{"compound": "YCmV2O8", "space_group": "I-4m2, #119", "method": "r2SCAN meta-GGA", "Bader partial charge averaged over Y sites [e]": 2.32, "mean net Bader charge per curium atom [e]": 2.23, "Bader partial charge averaged over V sites [e]": 2.26, "Bader partial charge averaged over O sites [e]": -1.13}
{"compound": "Ti3Pd2Al3", "space_group": "Pmmm, #47", "method": "r2SCAN meta-GGA", "Bader partial charge averaged over Ti sites [e]": 1.04, "Bader partial charge averaged over Pd sites [e]": -2.11, "Bader partial charge averaged over Al sites [e]": 0.37}
{"compound": "Ca2Rh5Ga2Sn", "space_group": "P4/mbm, #127", "method": "r2SCAN meta-GGA", "Bader partial charge averaged over Ca sites [e]": 1.36, "Bader partial charge averaged over Rh sites [e]": -0.78, "Bader partial charge averaged over Ga sites [e]": 0.31, "Bader partial charge averaged over Sn sites [e]": 0.56}
{"compound": "Ca2NiPtO6", "space_group": "P21/c", "method": "r²SCAN+U", "Bader partial charge averaged over Ca sites [e]": 1.61, "Bader partial charge averaged over Ni sites [e]": 1.40, "Bader partial charge averaged over Pt sites [e]": 1.87, "Bader partial charge averaged over O sites [e]": -1.08}